DFT-r2SCAN predicts that Heusler TiFe$_{2}$Sn (space group Fm$\bar{3}$m) has a calculated smallest direct gap of 0.399 eV.

DFT-PBEsol gives GdBiSO$_{2}$ (space group Cm) a lattice constant a of 8.581 Å, a lattice constant b of 10.91 Å, a lattice constant c of 4.250 Å, a density of 7.204 g/cm³, a mean distance to the nearest neighbour of 2.313 Å and a β of the conventional cell of 94.20 °.